Computed values

formula  symmetry  functional  heat of formation [eV per atom]
Al3GaO6  Ia-3, no. 206  DFT-HSE06  -2.80